According to PBE+D3(BJ), a sheet of Bi2Sb2SeTe5 (Pm) (3 layers) has a computed electronic band gap of 0.31 eV.
According to rVV10, a sheet of MoSeTe (P3m1) (4 layers) has a computed electronic band gap of 0.00 eV.